crystal & case & functional & remark & initial-state chemical shift of the Ga 1s binding energy from its mean in the defect-free film [eV] & defect-induced initial-state shift in the Ga 1s binding energy of the same atom [eV] \\
\hline
amorphous In-Ga-Zn oxide (In:Ga:Zn = 2:1:3) & Ga atom (bonded to 4 O; 3.56 Å from the defect) at an O vacancy (charge +2; the missing O was bonded to 2 Ga and 1 Zn; nearest metals Ga at 1.4 Å, Zn at 2.2 Å, Ga at 2.5 Å, Zn at 2.7 Å and Zn at 2.8 Å) & r2SCAN & not checked against measurements; a learned potential made the glass; includes a lasting rearrangement of the glass; without the cell's charged background, about 0.2 eV higher per unit of positive charge; with the core hole its sign may differ & 0.07 & 0.18 \\
amorphous In-Ga oxide (In:Ga = 1:5) & Ga atom (with a share of the trapped electrons; neighbours O at 1.91, 1.92 and 1.96 Å; nearest metal Ga at 2.48 Å; 1.51 Å from the defect) at an O vacancy (charge 0; the missing O was bonded to 3 Ga; nearest metals Ga at 1.5 Å, Ga at 1.5 Å, Ga at 3.4 Å, Ga at 3.7 Å and Ga at 3.7 Å) & r2SCAN & not checked against measurements; a learned potential made the glass; includes a lasting rearrangement of the glass; with the core hole its sign may differ & -0.09 & -0.46 \\
In-Ga-O in the amorphous phase (In:Ga at. ratio 1:2) & Ga atom (bonded to 5 O; 3.30 Å from the defect) at an O vacancy (charge +2; the missing O was bonded to 3 Ga; nearest metals Ga at 2.1 Å, Ga at 2.4 Å, Ga at 2.5 Å, In at 3.2 Å and Ga at 3.3 Å) & r2SCAN & not checked against measurements; a learned potential made the glass; without the cell's charged background, about 0.2 eV higher per unit of positive charge; with the core hole its sign may differ & -0.19 & 0.08 \\
Ga-Zn-O in the amorphous phase (Ga:Zn at. ratio 5:1) & Ga atom (neighbours O at 1.81, 1.82, 1.83 and 1.89 Å; nearest metal Ga at 3.14 Å; 2.42 Å from the defect) at interstitial H (charge +1; as a hydroxyl; nearest metals Ga at 2.4 Å, Ga at 2.4 Å, Ga at 2.8 Å, Ga at 3.0 Å and Ga at 3.1 Å) & r2SCAN & not checked against measurements; a learned potential made the glass; without the cell's charged background, about 0.2 eV higher per unit of positive charge; with the core hole its sign may differ & 0.10 & 0.54 \\
amorphous Ga2O3 (a-Ga2O3) & Ga atom (bonded to 4 O; 4.00 Å from the defect) at interstitial H (charge +1; as a hydroxyl; nearest metals Ga at 2.4 Å, Ga at 2.5 Å, Ga at 3.0 Å, Ga at 3.1 Å and Ga at 3.2 Å) & r2SCAN & not checked against measurements; a learned potential made the glass; without the cell's charged background, about 0.2 eV higher per unit of positive charge; with the core hole its sign may differ & 0.56 & 0.10 \\
amorphous InGaZnO4 & Ga atom (bonded to 4 O; 3.59 Å from the defect) at an O vacancy (charge +2; the missing O was bonded to 1 In, 1 Ga and 2 Zn; nearest metals Zn at 2.2 Å, Zn at 2.4 Å, Ga at 2.5 Å, In at 2.6 Å and Ga at 3.5 Å) & r2SCAN & not checked against measurements; a learned potential made the glass; without the cell's charged background, about 0.2 eV higher per unit of positive charge; with the core hole its sign may differ & 0.14 & 0.03 \\
Ga-Zn-O in the amorphous phase (Ga:Zn at. ratio 1:2) & Ga atom (bonded to 4 O; 3.85 Å from the defect) at an O vacancy (charge 0; the missing O was bonded to 2 Ga and 1 Zn; nearest metals Zn at 1.5 Å, Ga at 1.9 Å, Ga at 2.4 Å, Ga at 2.9 Å and Zn at 3.2 Å) & r2SCAN & not checked against measurements; a learned potential made the glass; includes a lasting rearrangement of the glass; with the core hole its sign may differ & 0.50 & 0.24 \\
amorphous In-Ga-Zn oxide (In:Ga:Zn = 1:2:1) & Ga atom (bonded to 4 O; 3.23 Å from the defect) at an O vacancy holding one H (charge +1; as H on metal; the missing O was bonded to 1 In, 1 Ga and 1 Zn; nearest metals Zn at 2.0 Å, Ga at 2.0 Å, In at 2.9 Å, Ga at 3.1 Å and Ga at 3.2 Å) & r2SCAN & not checked against measurements; a learned potential made the glass; without the cell's charged background, about 0.2 eV higher per unit of positive charge; with the core hole its sign may differ & 0.07 & 0.06 \\
amorphous In-Ga-Zn oxide (In:Ga:Zn = 3:2:1) & Ga atom (neighbours O at 1.85, 1.85, 1.86 and 1.89 Å; nearest metal Ga at 3.21 Å; 2.63 Å from the defect) at interstitial H (charge +1; as a hydroxyl; nearest metals Zn at 2.4 Å, In at 2.5 Å, Zn at 2.5 Å, Ga at 2.6 Å and Zn at 2.7 Å) & r2SCAN & not checked against measurements; a learned potential made the glass; without the cell's charged background, about 0.2 eV higher per unit of positive charge; with the core hole its sign may differ & 0.28 & 0.36 \\
Ga-Zn-O in the amorphous phase (Ga:Zn at. ratio 2:1) & Ga atom (bonded to 4 O; 3.67 Å from the defect) at interstitial H (charge +1; as a hydroxyl; nearest metals Zn at 2.4 Å, Ga at 2.5 Å, Ga at 2.8 Å, Ga at 2.8 Å and Ga at 2.9 Å) & r2SCAN & not checked against measurements; a learned potential made the glass; includes a lasting rearrangement of the glass; without the cell's charged background, about 0.2 eV higher per unit of positive charge; with the core hole its sign may differ & 0.12 & 0.24 \\
Ga-Zn-O in the amorphous phase (Ga:Zn at. ratio 1:5) & Ga atom (bonded to 4 O; 3.77 Å from the defect) at interstitial H (charge -1; as H on metal; nearest metals Zn at 1.5 Å, Zn at 2.0 Å, Zn at 2.7 Å, Zn at 2.8 Å and Zn at 3.0 Å) & r2SCAN & not checked against measurements; a learned potential made the glass; usually not the lowest form at this charge; without the cell's charged background, about 0.2 eV higher per unit of positive charge; with the core hole its sign may differ & 0.16 & 0.07 \\
amorphous In-Ga-Zn oxide (In:Ga:Zn = 2:3:1) & Ga atom (neighbours O at 1.81, 1.85, 1.85 and 1.94 Å; nearest metal In at 3.05 Å; 2.7 Å from the defect) at interstitial H (charge +1; as a hydroxyl; nearest metals Ga at 2.5 Å, In at 2.6 Å, Ga at 2.7 Å, In at 2.9 Å and Ga at 2.9 Å) & r2SCAN & not checked against measurements; a learned potential made the glass; without the cell's charged background, about 0.2 eV higher per unit of positive charge; with the core hole its sign may differ & 0.09 & 0.16 \\